Ta2Co3Ni3Al4 (space group I4/mmm, #139) | vdW-DF (remark: doubtful: it includes the strain energy of another functional's geometry) | TaCo3Al2–TaNi3Al2 mixing energy (P4/mmm endmembers as reference): 9.532 meV per atom
AlIn3Ga2Te6 (space group Cm, #8) | AM05 | mean density of states in a window of roughly ±0.4 eV centred on EF: 0.396 states/eV per atom